Compound, Symmetry, Case, Functional, Result
Hf3Ta3BC5, "Cm, no. 8", "Ti-for-Ta substitution (next to 1 B and 5 C), Ti doping level: 16.7%", PBE, density of states within about 0.4 eV of the Fermi level 0.249 states/eV per atom
ordered Sn0.5Si0.125Ge0.375, "P3m1, no. 156", -, SCAN, density of states within about 0.4 eV of the Fermi level 0.120 states/eV per atom
Au5Sb, "R32, no. 155", "neutral Au vacancy (next to 10 Au and 2 Sb), periodic cell with 24 atoms", r²SCAN+D4, density of states within about 0.4 eV of the Fermi level 0.306 states/eV per atom
Hf4ZrCN4, "Cm, no. 8", "neutral N vacancy (site 3 of 4), periodic cell with 30 atoms", PBE, density of states within about 0.4 eV of the Fermi level 0.286 states/eV per atom
Pt2CuAl6, P-3m1, -, optB88-vdW, density of states within about 0.4 eV of the Fermi level 0.336 states/eV per atom
rhenium(VI) oxide, "P6322, no. 182", "vanadium-for-Re substitution, biaxial ε_∥ = +1.5% on (0001), doping level 1/6", PBE+U, density of states within about 0.4 eV of the Fermi level 0.265 states/eV per atom
ScAuSi, "P-6m2, no. 187", -, r2SCAN, density of states within about 0.4 eV of the Fermi level 0.386 states/eV per atom
SrCaTiRuO6, "Pmmm, no. 47", -, r²SCAN+rVV10, density of states within about 0.4 eV of the Fermi level 0.272 states/eV per atom; spin polarisation near the Fermi level -15.15 %; largest spin moment on one atom 0.632 μB